First-principles data

compound & symmetry & functional & result \\
\hline
Mg1 Mo3 S4 & No. 2 & HSE06 hybrid DFT & calculated minimum vertical gap between the valence and conduction bands 2.00 eV \\
O6 Ta1 V2 & No. 136 & r2SCAN meta-GGA & total magnetic moment per atom 0.3 μ_B/atom \\